Calculated properties

Rb2WClI2Br3 in No. 42, -0.5% strain applied along the [100] axis / r2SCAN+SOC / density of states N(E) averaged over approximately EF ± 0.2 eV 0.945 states/eV per atom
Pd2Ni2SnGe in No. 12 / HSE06 hybrid DFT / calculated Eg 0.00 eV
CuIn4MnSe8 in No. 160 / PET-OMat-S (machine-learned potential) / formation energy from the elements -0.45 eV/atom
TiAg2Al in No. 123 / MACE-MPA-0 (machine-learned potential) / formation energy from the elements -0.03 eV/atom